Calculated properties

formula & system & method & remark & result \\
\hline
amorphous InGaZnO4 (cooled at 3 K/ps) & O atom (bonded to 2 In and 2 Zn; 3.71 Å from the defect) at interstitial H (charge -1; as H on metal; nearest metals In at 1.7 Å, Zn at 2.5 Å, Ga at 2.7 Å, Ga at 2.7 Å and Ga at 3.6 Å) & LAK on r2SCAN geometries & such values missed their lab check; a learned potential made the glass; usually not the lowest form at this charge; includes a lasting rearrangement of the glass & ¹⁷O quadrupolar coupling constant C_Q -4.33 MHz \\
amorphous multicomponent oxide with In, Ga and Zn cations in a mole ratio of 1:2:1 & O atom (bonded to 2 In and 1 Ga; to 3 In and 1 Ga without the defect; 2.20 Å from the defect) at an O vacancy (charge +2; the missing O was bonded to 3 In; nearest metals In at 2.3 Å, In at 2.5 Å, In at 2.7 Å, Ga at 3.3 Å and Ga at 3.9 Å) & DFT (r2SCAN) & such values missed their lab check; a learned potential made the glass & ¹⁷O quadrupolar coupling constant C_Q 5.60 MHz; asymmetry parameter of the nuclear quadrupole interaction 0.38 \\